{"compound": "BiCs2F6", "space_group": "Fm-3m, #225", "system": "(110) surface, 9.9 Å film", "method": "r2SCAN", "average nearest-neighbor distance ⟨dNN⟩ [Å]": 2.346, "z_max − z_min of the slab's atomic positions [Å]": 9.302, "minimum interatomic distance [Å]": 2.070}
{"compound": "Cs2MoOBr5", "space_group": "I4mm", "system": "(100) surface, 7.5 Å film", "method": "r2SCAN", "maximum local spin moment [μB]": 0.474}